Formula & Case & Method & Remark & Infrared intensity (per cell, field normal to the surface) [km/mol] \\
\hline
Si(100)-(2×1) with coadsorbed NH2 and H (one pair per dimer, all NH2 along one edge of the dimer row) & band of the Si-H stretch of SiH bonded to three Si (3 modes per cell) at the reacting site after the step N-H* + HfCl4 → N-HfCl3* + HCl, 1.2 nm² per periodic cell & rev-vdW-DF2 & not checked against measurements; the product may have lower forms & 25 \\